1. FeSeS (space group P213), (001) surface, 13.8 Å film: DFT-PBEsol E_vac − E_CBM 4.66 eV
2. Cs2Cd2OSe2 (space group C2/m, #12), (010)-oriented surface, 10.8 Å film: DFT (LDA) E_vac − E_CBM 3.19 eV
3. RbTlZn2Sb2 (space group P-3m1, #164), (11-20)-oriented surface, 9.0 Å film: DFT (r2SCAN) E_vac − E_CBM 3.01 eV
4. beryllium diphosphide (space group P41212, #92), (001)-oriented surface, 4.2 Å film: DFT-PBEsol E_vac − E_CBM 4.16 eV